DFT results

MgMnGe2O6 (R3), start: HSE06
functional: DFT (HSE06)
Eg (HSE06 starting point for G₀W₀): 3.81 eV